First-principles data

Q: What does HSE06 hybrid DFT give for a (101)-oriented iron indium selenide surface (space group I-42m) (film thickness 10.3 Å)?
A: The highest spin magnetic moment among all atomic sites is 3.508 Bohr magnetons.